Simulation summary

With HSE, we obtain for a Si dangling bond (backed by three Si, a model of the Pb1 centre) with added SH near the interface of SiO2 layer on Si(001) (0.7 Å from interface 2 on the Si side) (remark: one site in one model; shallow levels aren't counted; a lower structure may be missing) a stable charge across the gap of Si of 0.00 e.